Calculated properties

| formula | symmetry | system | theory | dNN(Au–Ga) at q = +1 [Å] | dNN(Au–As) at q = -1 [Å] |
|---|---|---|---|---|---|
| cubic AlAs8Ga7 | #216 | interstitial gold atom (Au_{i}), ordered alloy | HSE | 2.45 | 2.39 |